transition-state theory on HSE06-D3(BJ)//r2SCAN+rVV10 run on a-SiO2 (4.1 OH/nm²), reaction O-H* + AlMe2(OiPr) → O-AlMe2* + iPrOH (AlMe2(OiPr) = isopropoxodimethylaluminium) at a full inhibitor layer of (dimethylamino)trimethylsilane (bound by SiMe3(NMe2) + H* → SiC3H9* + C2H7N; 2.8 per nm²), less one molecule per cell,, 1.45 nm² supercell, gas pressure 10 Pa (remark: not checked against measurements; from a constrained structure, not a true saddle; one patch of a glass that a learned potential made; the slab has a lower form; the true top may be higher; with estimated vibrations) finished: Arrhenius activation energy referenced to the adsorbed state at 250 °C = 0.43 eV, log10(k/s⁻¹) from the adsorbed state at 250 °C = 8.9, log10(k_rev/s⁻¹) at 250 °C = 5.8, log10 of the reaction probability at 250 °C = -0.7
transition-state theory on r2SCAN+rVV10 run on amorphous Al2O3 with 7.2 OH per nm², reaction [C6H5N]H* + Mo(NtBu)2(NMe2)2 → [C6H5N]Mo(NtBu)2(NMe2)* + HNMe2 (Mo(NtBu)2(NMe2)2 = bis(tert-butylimido)bis(dimethylamido)molybdenum) at a full inhibitor layer of aniline (bound by aniline + OH* → C6H6N* + H2O; 4.5 per nm²), less one molecule per cell,, 1.11 nm² cell, gas at 10 Pa (remark: not checked against measurements; crowded by its periodic images; one patch of a glass that a learned potential made; the slab has a lower form; with estimated vibrations) finished: Arrhenius activation energy referenced to the adsorbed state at 250 °C = 2.65 eV, lg(A/s⁻¹) for the forward reaction of the adsorbed reactant, T = 250 °C = 10.2, log10(k/s⁻¹) from the adsorbed state at 250 °C = -15.3
transition-state theory on optB88-vdW//r2SCAN+rVV10 run on a-HfO2 (6.7 OH/nm²), reaction [C4H9O3P]H* + Hf(MeCp)2Me(OMe) → [C4H9O3P]Hf(MeCp)2(OMe)* + CH4 (Hf(MeCp)2Me(OMe) = methoxo(methyl)bis(methylcyclopentadienyl)hafnium) at a full inhibitor layer of butylphosphonic acid (bound by BuPO3H2 + OH* → PC4H10O3* + H2O; 3.3 per nm²), less one molecule per cell,, 1.19 nm² supercell, gas pressure 10 Pa (remark: not checked against measurements; an unconfirmed saddle; one patch of a glass that a learned potential made; with estimated vibrations) finished: Arrhenius activation energy referenced to the adsorbed state at 250 °C = 1.07 eV, log10(k/s⁻¹) from the adsorbed state at 250 °C = 3.1, log10(k_rev/s⁻¹) at 250 °C = -6.1, log10 of the reaction probability at 250 °C = -2.2
transition-state theory on rev-vdW-DF2//r2SCAN+rVV10 run on H-terminated Si(110) (one H per top-layer Si atom), reaction Si-H* + MoO2Cl2 → Si-(MoO2Cl2·H)*, 1.25 nm² supercell, gas pressure 10 Pa (remark: this method missed its lab check on sticking probabilities; with estimated vibrations) finished: Arrhenius activation energy referenced to the adsorbed state at 250 °C = 0.79 eV, log10(k/s⁻¹) from the adsorbed state at 250 °C = 4.2, log10(k_rev/s⁻¹) at 250 °C = 3.7, base-10 logarithm of the per-site forward rate in s⁻¹ at 250 °C, assuming no reverse reaction = -5.8
transition-state theory on optB88-vdW//r2SCAN+rVV10 run on bare (111) face of copper, reaction Hf(NO3)4 → HfN4O12* (with its ring open) at a full inhibitor layer of acetic acid (bound by AcOH → C2H3O2* + ½ H2; 6.7 per nm²), less one molecule per cell,, 1.48 nm² supercell, gas pressure 10 Pa (remark: not checked against measurements; the inhibitors move aside, over an unknown barrier; the top may be a constrained point on the way into the layer; with estimated vibrations) finished: Arrhenius activation energy referenced to the adsorbed state at 250 °C = 0.53 eV, log10(k/s⁻¹) from the adsorbed state at 250 °C = 7.9, log10(k_rev/s⁻¹) at 250 °C = -0.1, log10 of the reaction probability at 250 °C = -2.0
transition-state theory on r2SCAN+rVV10 run on TiN (100), bare, reaction SiH2I2 → SiH2I* + I* at a full inhibitor layer of aniline (bound by aniline → C6H6N* + ½ H2; 4.5 per nm²), 1.78 nm² supercell, gas pressure 10 Pa (remark: not checked against measurements; from a constrained structure, not a true saddle; the top may be a constrained point on the way into the layer; with estimated vibrations) finished: Arrhenius activation energy referenced to the adsorbed state at 400 °C = 1.19 eV, lg(A/s⁻¹) for the forward reaction of the adsorbed reactant, T = 400 °C = 13.4, log10(k/s⁻¹) from the adsorbed state at 400 °C = 4.5, log10(k_rev/s⁻¹) at 400 °C = 9.9, base-10 logarithm of the per-site forward rate in s⁻¹ at 400 °C, assuming no reverse reaction = -6.7
transition-state theory on ωB97M-V//r2SCAN+rVV10 run on a-Si3N4 with 4.3 NH2/nm² and 4.3 NH/nm², reaction N-H* + AlCl3 → N-AlCl2* + HCl, 1.16 nm² supercell, gas pressure 10 Pa (remark: r2SCAN+rVV10 missed its lab check on sticking probabilities; its edge-sharing tetrahedra may be unusually reactive; one patch of a glass that a learned potential made; the slab has a lower form) finished: Arrhenius activation energy referenced to the adsorbed state at 250 °C = 1.12 eV, log10(k/s⁻¹) from the adsorbed state at 250 °C = 1.6, log10 of the reaction probability at 250 °C = 0.0
transition-state theory on rev-vdW-DF2//r2SCAN+rVV10 run on bare (0001) face of ruthenium, reaction CoCp(CO)2 → C7H4CoO2* + H* (by C-H scission; CoCp(CO)2 = dicarbonyl(cyclopentadienyl)cobalt) at a full inhibitor layer of butanethiol (bound by BuSH → C4H9S* + ½ H2; 5.7 per nm²), less one molecule per cell,, 1.57 nm² supercell, gas pressure 10 Pa (remark: not checked against measurements; with estimated vibrations) finished: Arrhenius activation energy referenced to the adsorbed state at 250 °C = 0.72 eV, log10(k/s⁻¹) from the adsorbed state at 250 °C = 4.7, log10(k_rev/s⁻¹) at 250 °C = 8.4, log10 of the reaction probability at 250 °C = -9.6
transition-state theory on rev-vdW-DF2//r2SCAN+rVV10 run on bare (110) face of tungsten, reaction Mo(cht)(CO)3 → Mo(cht)(CO)2* + CO* (Mo(cht)(CO)3 = tricarbonyl(cycloheptatriene)molybdenum) at a full inhibitor layer of 3-hexyne (bound by hexyne → C6H9* + ½ H2; 3.4 per nm²), less one molecule per cell,, 1.48 nm² supercell, gas pressure 10 Pa (remark: not checked against measurements; from a constrained structure, not a true saddle; the rate leaves out the wait in a deeper state, so may be far too fast; the top may be a constrained point on the way into the layer; with estimated vibrations) finished: Arrhenius activation energy referenced to the adsorbed state at 250 °C = 0.61 eV, log10(k/s⁻¹) from the adsorbed state at 250 °C = 7.6, log10 of the reaction probability at 250 °C = -6.9
transition-state theory on r2SCAN+rVV10 run on bare (110) face of molybdenum, reaction Mo(NMe2)4 → C8H23MoN4* + H* (by C-H scission; Mo(NMe2)4 = tetrakis(dimethylamido)molybdenum) at a full inhibitor layer of acetic acid (bound by AcOH → C2H3O* + O* + ½ H2; 3.9 per nm²), 1.54 nm² supercell, gas pressure 10 Pa (remark: not checked against measurements; an unconfirmed saddle; the adsorbed precursor is ionized, so this holds only at about one per cell; with estimated vibrations) finished: Arrhenius activation energy referenced to the adsorbed state at 250 °C = 1.14 eV, lg(A/s⁻¹) for the forward reaction of the adsorbed reactant, T = 250 °C = 9.4, log10(k/s⁻¹) from the adsorbed state at 250 °C = -1.5